compound	symmetry	case	functional	remark	density of states N(E) averaged over approximately E_F ± 0.4 eV [states/eV per atom]
GeSi2C2Sn	Cm	neutral Ge vacancy defect (VGe), 36 atoms/cell	DFT-LDA	-	0.116
ordered Sn0.375Si0.625	P3m1	-	DFT-LDA	doubtful	0.170